ordered ScSbSe$_{1.5}$Te$_{1.5}$ [No. 6]
functional: DFT-HSE06
remark: doubtful: it includes the strain energy of another functional's geometry
ΔE$_f$: -0.46 eV per atom

AgCd$_2$GaS$_4$ [No. 121]
functional: PET-MAD-S 1.6+D3(BJ) (machine-learned potential)
ΔE$_f$: -0.78 eV per atom

ZrSn$_3$SSe$_7$ [No. 156]
functional: SevenNet-l3i5+D3(BJ) (machine-learned potential)
ΔE$_f$: -0.62 eV per atom

MnFeCoPd [No. 119]
functional: SevenNet-l3i5 (machine-learned potential)
remark: not the ground state
ΔE$_f$: 0.01 eV per atom

NbNi$_4$Pd$_2$Zn [No. 115]
functional: MACE-MPA-0 (machine-learned potential)
ΔE$_f$: -0.27 eV per atom

Pt$_3$Ag$_7$ [No. 38]
functional: optPBE-vdW
remark: doubtful: it includes the strain energy of another functional's geometry
ΔE$_f$: 0.05 eV per atom

Cd$_2$SiGeP$_3$Bi [No. 1]
functional: DFT-r2SCAN
ΔE$_f$: -0.07 eV per atom

β-molybdenum diboride [No. 166]
functional: DFT-r2SCAN
ΔE$_f$: -0.44 eV per atom
measured: MoB2 (phase not stated): formation enthalpy = -23 kcal/mol, or -0.332 eV/atom (298 K)

Sc$_3$O [No. 167]
functional: DFT-PBEsol
ΔE$_f$: -1.54 eV per atom

ordered Ba$_{0.25}$Sr$_{0.5}$Ca$_{0.25}$MgCoSn$_2$ [No. 139]
functional: MACE-MPA-0 (machine-learned potential)
ΔE$_f$: -0.19 eV per atom

CoPt7Si2 [I4/mmm]
functional: SOGGA
remark: doubtful: it includes the strain energy of another functional's geometry
ΔE$_f$: -0.45 eV per atom

ZrTiSnS$_6$ [No. 148], R$\bar{3}$-type order, 0% pairs of dissimilar atoms
functional: rev-vdW-DF2
ΔE$_f$: -1.17 eV per atom

ReCoSi [No. 189]
functional: DFT-r2SCAN
remark: doubtful: it includes the strain energy of another functional's geometry
ΔE$_f$: -0.25 eV per atom

Ti3VMoC5 [Cm]
functional: DFT-r2SCAN
ΔE$_f$: -0.78 eV per atom

Be$_2$PbS$_3$ [No. 164]
functional: DFT-r2SCAN
ΔE$_f$: -0.48 eV per atom

ordered W$_{0.5}$Mo$_{0.5}$PAs [No. 8]
functional: DFT (LDA)
remark: doubtful: it includes the strain energy of another functional's geometry
ΔE$_f$: -0.40 eV per atom

Al2Au2Sn [P3m1]
functional: MACE-MPA-0 (machine-learned potential)
ΔE$_f$: -0.07 eV per atom

Y$_6$Ga$_3$O$_2$ [No. 139]
functional: SevenNet-l3i5 (machine-learned potential)
ΔE$_f$: -1.39 eV per atom

SrAg$_2$Pt [No. 63]
functional: PET-OMat-S (machine-learned potential)
ΔE$_f$: -0.36 eV per atom

AlTa$_3$C$_4$ [No. 12]
functional: DFT-PBEsol
ΔE$_f$: -0.44 eV per atom

CSe2 [P-3m1]
functional: r2SCAN+rVV10
ΔE$_f$: 1.44 eV per atom

LiTiZr$_2$O$_6$ [No. 87]
functional: DFT-PBEsol
ΔE$_f$: -2.77 eV per atom

Ba$_4$Bi$_2$Se [No. 139]
functional: DFT-HSE06
ΔE$_f$: -1.30 eV per atom

ordered NiIr$_2$Ga$_{0.5}$Al$_{0.5}$ [No. 123]
functional: DFT-HSE06
remark: doubtful
ΔE$_f$: -0.51 eV per atom

Co2CuAl4 [R-3m]
functional: RPA@r2SCAN
ΔE$_f$: -0.34 eV per atom

LiMgPtAs [No. 216]
functional: DFT-HSE06
ΔE$_f$: -0.70 eV per atom

Sc$_3$GaO [No. 221]
functional: DFT-r2SCAN
ΔE$_f$: -1.66 eV per atom

Sb2RuTiO6 [C2/m]
functional: TPSS
ΔE$_f$: -1.38 eV per atom

NaCa$_4$Ta$_3$O$_{12}$ [No. 229]
functional: r2SCAN+rVV10
ΔE$_f$: -3.05 eV per atom

ordered Mg$_{0.25}$Cd$_{0.25}$Zn$_{0.5}$O [No. 6]
functional: DFT-PBEsol
ΔE$_f$: -1.66 eV per atom

VFeCoAg [Pmmm]
functional: DFT (LDA)
remark: doubtful
ΔE$_f$: 0.19 eV per atom

NbMoWReSe$_8$ [No. 25]
functional: OFR2
remark: doubtful: it includes the strain energy of another functional's geometry
ΔE$_f$: -0.62 eV per atom